First-principles data

## GeS, sheet, on the lattice of GeSe
PBE results
remark: without LO-TO splitting
ω_max(Γ): 343 cm-1